First-principles data

BePS3, sheet by r2SCAN+D4 -> electron affinity (EA) 3.8 eV
ZrTe2, sheet by DFT (PBE) -> electron affinity (EA) 5.2 eV